Within DFT (r2SCAN), an O atom (bonded to 1 In and 2 Ga; 3.93 Å from the defect) at an O vacancy holding two H (charge +2; as one H on metal and a hydroxyl; the missing O was bonded to 2 In and 1 Zn; nearest metals In at 2.0 Å, In at 2.3 Å, Zn at 2.7 Å, Ga at 3.4 Å and Ga at 3.6 Å) in InGaZnO<sub>4</sub> in the amorphous phase (remark: not checked against measurements; a learned potential made the glass; the structure isn't a minimum in HSE06; without the cell's charged background, about 0.2 eV higher per unit of positive charge; with the core hole its sign may differ) is found to have an initial-state O 1s core-level binding energy shift relative to the O average in the defect-free film of 0.15 eV and an initial-state O 1s core-level binding energy shift relative to the same atom in the defect-free structure of -0.07 eV.